Computed values

## bare Cu(111) versus amorphous HfO2 with 6.7 OH per nm², initial uptake of tetrakis(tert-butoxo)hafnium after the inhibitor trimethoxy(propyl)silane (100 Pa; a layer with a one-molecule gap in each cell wherever it stays), precursor at 10 Pa
transition-state theory on optB88-vdW//r²SCAN+rVV10 (no better than guessing on published processes) results
remark: r2SCAN+rVV10 missed its lab check on sticking probabilities; first steps on ideal surfaces, not a film's selectivity; one patch of a glass that a learned potential made; the limits are for a further step that takes 1 s or no time; this approach missed its lab check on selectivity
lower limit of log10 r_uptake(Cu(111)) − log10 r_uptake(HfO2) at 150 °C: -0.5
upper estimate of log10 of the uptake rate on Cu(111) relative to HfO2 at 150 °C: 6.3